RPA@r2SCAN predicts that V3Cu in Cmmm has an energy of formation of 0.03 eV/atom. PBEsol predicts that VW3CN3 in P-6m2 has an energy of formation of -0.62 eV/atom.